Simulation summary

compound  space group  case  functional  remark  Bader atomic charge at a single O site (distance to defect centre: 2.2 Å) [e]  O Bader charge (mean of 2 atoms, 2.3 Å from defect centre) [e]  Bader atomic charge at a single In site (distance to defect centre: 2.7 Å) [e]  In Bader charge (mean of 2 atoms, 2.8 Å from defect centre) [e]  Bader atomic charge at a single O site (distance to defect centre: 3.2 Å) [e]  Zn Bader charge (mean of 2 atoms, 3.4 Å from defect centre) [e]
indium gallium zinc oxide (InGaZnO₄)  P2/m  vacancy–Li defect pair (VO–LiZn), ordered Ga/Zn rows, defect charge -1, site: O, first shell: 1 × Zn at 1.98 Å, 3 × In at 2.15–2.17 Å  r2SCAN meta-GGA  the vacancy's electrons may be shared out unevenly  -1.34  -1.34  1.47  1.58  -1.32  1.32